Calculated properties

r2SCAN+rVV10 run on SnY4Te3 (I4/mmm) (remark: metallic, and in good metals electrons carry most of the heat) finished: bulk modulus divided by modulus of rigidity = 1.74, longitudinal sound velocity v_L = 4.34 km s⁻¹, speed of sound (transverse waves) = 2.47 km s⁻¹, Debye-averaged speed of sound = 2.75 km s⁻¹, Θ_D = 266 K, theoretical minimum κ_L = 0.54 W m⁻¹ K⁻¹
r2SCAN run on Mo2Nb2Ta (Cmcm) (remark: metallic, and in good metals electrons carry most of the heat) finished: bulk modulus divided by modulus of rigidity = 3.61, longitudinal sound velocity v_L = 5.20 km s⁻¹, speed of sound (transverse waves) = 2.34 km s⁻¹, Debye-averaged speed of sound = 2.64 km s⁻¹, Θ_D = 306 K, theoretical minimum κ_L = 0.83 W m⁻¹ K⁻¹
r2SCAN run on tantalum dioxide (I41/a) finished: bulk modulus divided by modulus of rigidity = 2.62, longitudinal sound velocity v_L = 6.15 km s⁻¹, speed of sound (transverse waves) = 3.09 km s⁻¹, Debye-averaged speed of sound = 3.47 km s⁻¹, Θ_D = 456 K, theoretical minimum κ_L = 1.3 W m⁻¹ K⁻¹
r2SCAN run on FeV2B2 (P4/mbm) (remark: metallic, and in good metals electrons carry most of the heat) finished: bulk modulus divided by modulus of rigidity = 1.30, longitudinal sound velocity v_L = 9.14 km s⁻¹, speed of sound (transverse waves) = 5.64 km s⁻¹, Debye-averaged speed of sound = 6.22 km s⁻¹, Θ_D = 878 K, theoretical minimum κ_L = 2.6 W m⁻¹ K⁻¹
r2SCAN run on PtCuY2Ba2O8 (Pnma) finished: bulk modulus divided by modulus of rigidity = 1.99, longitudinal sound velocity v_L = 5.53 km s⁻¹, speed of sound (transverse waves) = 3.04 km s⁻¹, Debye-averaged speed of sound = 3.39 km s⁻¹, Θ_D = 420 K, theoretical minimum κ_L = 1.1 W m⁻¹ K⁻¹
r2SCAN run on BiTa3(PO4)6 (R3) finished: bulk modulus divided by modulus of rigidity = 1.66, longitudinal sound velocity v_L = 4.87 km s⁻¹, speed of sound (transverse waves) = 2.82 km s⁻¹, Debye-averaged speed of sound = 3.13 km s⁻¹, Θ_D = 381 K, theoretical minimum κ_L = 0.98 W m⁻¹ K⁻¹
r2SCAN run on Ti2CuSe4 (Fd-3m) (remark: metallic, and in good metals electrons carry most of the heat) finished: bulk modulus divided by modulus of rigidity = 2.60, longitudinal sound velocity v_L = 4.79 km s⁻¹, speed of sound (transverse waves) = 2.42 km s⁻¹, Debye-averaged speed of sound = 2.71 km s⁻¹, Θ_D = 293 K, theoretical minimum κ_L = 0.71 W m⁻¹ K⁻¹
r2SCAN run on Chevrel phase Mo6LuS8 (remark: metallic, and in good metals electrons carry most of the heat) finished: bulk modulus divided by modulus of rigidity = 2.18, longitudinal sound velocity v_L = 5.04 km s⁻¹, speed of sound (transverse waves) = 2.69 km s⁻¹, Debye-averaged speed of sound = 3.01 km s⁻¹, Θ_D = 342 K, theoretical minimum κ_L = 0.85 W m⁻¹ K⁻¹
r2SCAN run on Cu4Ni2La (I4/mmm) (remark: metallic, and in good metals electrons carry most of the heat) finished: bulk modulus divided by modulus of rigidity = 2.81, longitudinal sound velocity v_L = 4.67 km s⁻¹, speed of sound (transverse waves) = 2.29 km s⁻¹, Debye-averaged speed of sound = 2.58 km s⁻¹, Θ_D = 318 K, theoretical minimum κ_L = 0.88 W m⁻¹ K⁻¹
r2SCAN run on Al2Fe3Ge3 (P-1) (remark: metallic, and in good metals electrons carry most of the heat) finished: bulk modulus divided by modulus of rigidity = 1.22, longitudinal sound velocity v_L = 5.70 km s⁻¹, speed of sound (transverse waves) = 3.57 km s⁻¹, Debye-averaged speed of sound = 3.93 km s⁻¹, Θ_D = 492 K, theoretical minimum κ_L = 1.3 W m⁻¹ K⁻¹
r2SCAN run on Ni9FeTi2 (P4/mmm) (remark: metallic, and in good metals electrons carry most of the heat) finished: bulk modulus divided by modulus of rigidity = 1.99, longitudinal sound velocity v_L = 6.51 km s⁻¹, speed of sound (transverse waves) = 3.57 km s⁻¹, Debye-averaged speed of sound = 3.98 km s⁻¹, Θ_D = 530 K, theoretical minimum κ_L = 1.5 W m⁻¹ K⁻¹
r2SCAN run on MgSi16O32 (P2/m) finished: bulk modulus divided by modulus of rigidity = 0.93, longitudinal sound velocity v_L = 4.92 km s⁻¹, speed of sound (transverse waves) = 3.27 km s⁻¹, Debye-averaged speed of sound = 3.58 km s⁻¹, Θ_D = 415 K, theoretical minimum κ_L = 0.97 W m⁻¹ K⁻¹
r2SCAN+rVV10 run on chromium thiophosphate (P-1) finished: bulk modulus divided by modulus of rigidity = 1.66, longitudinal sound velocity v_L = 3.71 km s⁻¹, speed of sound (transverse waves) = 2.15 km s⁻¹, Debye-averaged speed of sound = 2.38 km s⁻¹, Θ_D = 254 K, theoretical minimum κ_L = 0.57 W m⁻¹ K⁻¹
r2SCAN run on GaHfGe (Cmcm) (remark: metallic, and in good metals electrons carry most of the heat) finished: bulk modulus divided by modulus of rigidity = 1.55, longitudinal sound velocity v_L = 4.68 km s⁻¹, speed of sound (transverse waves) = 2.75 km s⁻¹, Debye-averaged speed of sound = 3.05 km s⁻¹, Θ_D = 349 K, theoretical minimum κ_L = 0.84 W m⁻¹ K⁻¹
r2SCAN run on Mg4Sr3Ba2 (P-3m1) (remark: metallic, and in good metals electrons carry most of the heat) finished: bulk modulus divided by modulus of rigidity = 2.09, longitudinal sound velocity v_L = 3.10 km s⁻¹, speed of sound (transverse waves) = 1.67 km s⁻¹, Debye-averaged speed of sound = 1.87 km s⁻¹, Θ_D = 161 K, theoretical minimum κ_L = 0.30 W m⁻¹ K⁻¹
r2SCAN run on ZnCuPd2 (P4/mmm) (remark: metallic, and in good metals electrons carry most of the heat) finished: bulk modulus divided by modulus of rigidity = 2.75, longitudinal sound velocity v_L = 4.88 km s⁻¹, speed of sound (transverse waves) = 2.41 km s⁻¹, Debye-averaged speed of sound = 2.71 km s⁻¹, Θ_D = 339 K, theoretical minimum κ_L = 0.95 W m⁻¹ K⁻¹
r2SCAN+U run on MnKCs2F6 (I4/mmm) finished: bulk modulus divided by modulus of rigidity = 2.11, longitudinal sound velocity v_L = 3.87 km s⁻¹, speed of sound (transverse waves) = 2.09 km s⁻¹, Debye-averaged speed of sound = 2.33 km s⁻¹, Θ_D = 263 K, theoretical minimum κ_L = 0.64 W m⁻¹ K⁻¹
r2SCAN run on BiPd2F11 (I4/mcm) finished: bulk modulus divided by modulus of rigidity = 2.22, longitudinal sound velocity v_L = 5.09 km s⁻¹, speed of sound (transverse waves) = 2.70 km s⁻¹, Debye-averaged speed of sound = 3.02 km s⁻¹, Θ_D = 371 K, theoretical minimum κ_L = 1.0 W m⁻¹ K⁻¹
r2SCAN run on Zn9YCa2 (R-3m) (remark: metallic, and in good metals electrons carry most of the heat) finished: bulk modulus divided by modulus of rigidity = 1.75, longitudinal sound velocity v_L = 4.60 km s⁻¹, speed of sound (transverse waves) = 2.62 km s⁻¹, Debye-averaged speed of sound = 2.91 km s⁻¹, Θ_D = 331 K, theoretical minimum κ_L = 0.80 W m⁻¹ K⁻¹
r2SCAN run on iridium(III) sulfide (Pbcn) finished: bulk modulus divided by modulus of rigidity = 1.79, longitudinal sound velocity v_L = 5.74 km s⁻¹, speed of sound (transverse waves) = 3.25 km s⁻¹, Debye-averaged speed of sound = 3.61 km s⁻¹, Θ_D = 429 K, theoretical minimum κ_L = 1.1 W m⁻¹ K⁻¹
r2SCAN run on Al2ZnTi6 (C2/m) (remark: metallic, and in good metals electrons carry most of the heat) finished: bulk modulus divided by modulus of rigidity = 2.12, longitudinal sound velocity v_L = 6.51 km s⁻¹, speed of sound (transverse waves) = 3.50 km s⁻¹, Debye-averaged speed of sound = 3.91 km s⁻¹, Θ_D = 458 K, theoretical minimum κ_L = 1.2 W m⁻¹ K⁻¹
r2SCAN run on HfMn2Pd9 (P4/mmm) (remark: metallic, and in good metals electrons carry most of the heat) finished: bulk modulus divided by modulus of rigidity = 2.51, longitudinal sound velocity v_L = 4.77 km s⁻¹, speed of sound (transverse waves) = 2.43 km s⁻¹, Debye-averaged speed of sound = 2.72 km s⁻¹, Θ_D = 328 K, theoretical minimum κ_L = 0.87 W m⁻¹ K⁻¹
r2SCAN run on Sn2La2Sr (P4/mbm) (remark: metallic, and in good metals electrons carry most of the heat) finished: bulk modulus divided by modulus of rigidity = 1.50, longitudinal sound velocity v_L = 3.92 km s⁻¹, speed of sound (transverse waves) = 2.33 km s⁻¹, Debye-averaged speed of sound = 2.58 km s⁻¹, Θ_D = 236 K, theoretical minimum κ_L = 0.45 W m⁻¹ K⁻¹
r2SCAN run on Cu2Ba3O4Cl2 (Pmma) finished: bulk modulus divided by modulus of rigidity = 2.11, longitudinal sound velocity v_L = 4.28 km s⁻¹, speed of sound (transverse waves) = 2.31 km s⁻¹, Debye-averaged speed of sound = 2.58 km s⁻¹, Θ_D = 287 K, theoretical minimum κ_L = 0.69 W m⁻¹ K⁻¹